Task: estimate the DD-PBE0 result for O_i in a-InGaZnO4 (at a site where it rests at charge 0 as a peroxide ion, with O bonded to Zn at 1.97 Å, Zn at 2.02 Å, In at 2.52 Å, and O bonded to Ga at 1.92 Å, In at 2.23 Å) (remark: a learned potential made the glass; not checked against measurements, and a related check on crystals missed; a single hole may be bound too weakly; one site in one model; a lower form of another sort isn't counted).
Answer: effective correlation energy U -0.98 eV